Simulation summary

Mo(N(CH3)2)4 adsorbed on Mo(110); detailed balance with unit sticking on rev-vdW-DF2 (remark: this method missed its lab check on binding energies; some starts fell apart, so it may be short-lived); log10(kd/s⁻¹) for desorption at 200 °C: -20.4; log10(kd/s⁻¹) for desorption at 300 °C: -13.1; log10(kd/s⁻¹) for desorption at 400 °C: -7.9